Simulation summary

Compound; Symmetry; Case; Functional; Result
monoclinic CoPb2TeO6; C2/m; Cr(Co) defect, site fraction 1/4; r²SCAN0; "theoretical gap between filled and empty levels 0.000 eV; net spin moment of the cell 13 μB; largest spin moment on one atom 3.095 μB"
trigonal Zn4Cd4S5Te3; P3m1; -; vdW-DF2; theoretical gap between filled and empty levels 0.000 eV
stannite Cu2HgSiTe4; I-42m; Pt substituting for Cu, 1 in 8; r²SCAN; theoretical gap between filled and empty levels 0.000 eV
BaSiSe3; C2/m; Al substituting for Si, 1 in 8; HSE; theoretical gap between filled and empty levels 0.000 eV